Calculated properties

1. SiH4(a) → SiH3(a) + H(a) on the Mo(321) surface with a preadsorbed chlorine density of 7.2 atoms/nm², slab cell with a surface area of 1.11 nm²: harmonic transition-state theory on r2SCAN+rVV10//rev-vdW-DF2 (remark: the same calculation in rev-vdW-DF2 missed its lab check on clean surfaces' barriers; an adsorbed state may be short-lived; it may split as it lands) decadic logarithm of the forward rate coefficient in s⁻¹ at 200 °C 13.0, decadic logarithm of the forward rate coefficient in s⁻¹ at 300 °C 13.1, decadic logarithm of the forward rate coefficient in s⁻¹ at 400 °C 13.1
2. transition state for diffusion of B into the Si-terminated hexagonal MoSi2(10-11) surface, 1.4 boron atoms nm⁻², on the path linking the energetically preferred shallow (≤ 2.15 Å) and deeper (2.15–4.3 Å) subsurface positions: rev-vdW-DF2 (remark: the saddle leads to a state with a displaced host atom) B z-coordinate relative to the top atoms of the clean slab (positive towards vacuum) -0.89 Å, d_min(B–Si) 1.99 Å, d_min(B–Mo) 2.20 Å, B Bader charge -1.09 e
3. a shorted capacitor of wurtzite AlN (0001) between Ti-ended TiN(111) electrodes, 8 cation planes thick, rock-salt TiN strained to fit the film, abrupt single-domain model, with 2/3 N added for each outermost cation at its top interface, polarized away from the top interface, planes counted from the interface that the polarization points away from: r2SCAN+rVV10 (remark: not checked against measurements; an electrode reconstructed) out-of-plane polar cation–anion displacement in cation layer 7 0.58 Å, out-of-plane polar cation–anion displacement in cation layer 8 0.62 Å
4. diamond cubic silicon, nearest-neighbor Ag_Si–H_i pair, net charge 0, S = 1 spin state, roughly trigonal (C_3v): r2SCAN on HSE06 geometries (remark: not fully relaxed) N↑ − N↓ summed over all Ag atoms 0.25 electrons, N↑ − N↓ summed over all H atoms 0.04 electrons, N↑ − N↓ summed over all Si atoms 1.72 electrons
5. single zirconium adatom at the B-type step edge, with its triangular microfacet, on iridium (111): transition-state theory on PBEsol with r2SCAN+rVV10's prefactor (remark: the same calculation in r2SCAN+rVV10 missed its lab check on barriers) intralayer hop rate per path on the terrace, 25 °C 2.2e+06 s⁻¹, intralayer hop rate per path on the terrace, 100 °C 3.6e+07 s⁻¹, intralayer hop rate per path on the terrace, 250 °C 8.7e+08 s⁻¹, intralayer hop rate per path on the terrace, 400 °C 5.2e+09 s⁻¹
6. (101)-oriented alpha-cristobalite SiO2 with 4.9 Q3 Si-OH surface sites per nm², band of the Si-C stretch of CH3 bonded to Si (mixed with the skeletal bend at Si bonded to C, two N and O; one mode per cell) at the reacting site after the step O-H* + SiMe2(NMe2)2 → O-SiMe(NMe2)2* + CH4, 1.6 nm² per periodic cell: rev-vdW-DF2 (remark: not checked against measurements; the product may have lower forms) infrared intensity I_⊥ (per cell, field perpendicular to the surface plane) 1.0 km/mol
7. Si-rich a-SiN:H with 13 at.% H (Si52N56H16 model), reaction Si-H + HBr → Si-Br + H2 of one molecule with one Si-H bond, scissile bond 1.48 Å, one site picked for a low-lying TS, Si reaction center bound to 1 H and 3 N, departing H bound to 1 Si: rev-vdW-DF2 on r2SCAN+rVV10 geometries (remark: barely checked against measurements; the glass is a bond-switching model; probably about 0.2 eV too low, to judge by coupled cluster on molecules) relative TS energy ΔE_TS (w.r.t. the gas-phase reactant and guest-free glass) 0.58 eV, energy barrier relative to the most stable pre-reaction complex at the bond 0.98 eV
8. H-terminated InN(0001) apart from the reaction site, reaction NH2* + H* → NH3(g) (recombinative desorption) at two neighbouring top atoms (In-NH2 and In-H), θ_H = 0.75 ML, cell area 1.30 nm²: r2SCAN+rVV10 (remark: not checked against measurements; a structure isn't fully relaxed; its electronic state is in doubt; the surface rearranged as it relaxed) energy of reaction to the adsorbed products (desorption not included) -0.15 eV, E_des (product) 1.47 eV